DFT results

ordered Sr₀.₅Ca₀.₅ZnSn (space group P3̄m1, #164) / r²SCAN / elastic constant (C11) 123 GPa / elastic constant (C12) 29.4 GPa / elastic constant (C13) 21.2 GPa / elastic constant (C33) 50.7 GPa / elastic constant (C44) 31.1 GPa / elastic constant (C14) 3.9 GPa
ordered Ba₁.₅Ca₀.₅SnO₃ (space group P3̄m1, #164) / r²SCAN / shear modulus 36.1 GPa / Young's modulus 91.9 GPa / Poisson ratio 0.27 / density 5.70 g/cm³ / hydrostatic bulk modulus 67.1 GPa / universal anisotropy index 0.49